V2WSi2 in P4/mbm, (100) surface, 19.3 Å film by r2SCAN → surface formation energy 2.51 J m⁻²
Ta4CoAl in #124 by MACE-MPA-0 (machine-learned potential) → ΔHf -0.19 eV per atom
ilmenite-type ZnSnO3, Sn-site Cd (CdSn), 7.14% Cd-doped by r2SCAN+D3(BJ)-ATM → total magnetization of the cell 2 μB, maximum atom-resolved spin moment 0.245 μB
PdZn3 (100) surface in #139, slab thickness = 5.5 Å by optB88-vdW → electronic DOS in a window of about ±0.2 eV centered on the Fermi energy 0.370 states/eV per atom
YScSi in I4/mmm, (001) surface, 7.6 Å film by AM05 → vacuum work function 1.72 eV
hexagonal-diamond Ge in #194, Au at a substitutional site (AuGe), 1 in every 48 substituted by HSE06 → substitutional energy 1.60 eV
K2NbCl2Br4 in C2/m, (001) surface, 17.7 Å film by PBEsol (remark: doubtful: the cell may not be fully relaxed) → surface formation energy 0.08 J m⁻²
MgHg4SeTe4 (100) surface in #44, slab thickness = 9.1 Å by rSCAN → ionization energy 5.30 eV
CuInSTe in Cc, (010) surface, 4.1 Å film by HSE06 → calculated Eg 2.24 eV
K5AuI4 in #139 by PBEsol → incompressibility 12 GPa
trigonal LiNbO3, Nb-site Ca (CaNb), 1 in every 8 substituted by PBEsol → calculated max. energy gap near EF 2.718 eV, calculated energy gap between occupied and unoccupied states 0.323 eV [observed: undoped LiNbO3 (R3c): band gap 4.0 eV (approximate value)]
LaInAl in #62 by LDA (remark: doubtful: it includes the strain energy of another functional's geometry) → ΔHf -0.49 eV per atom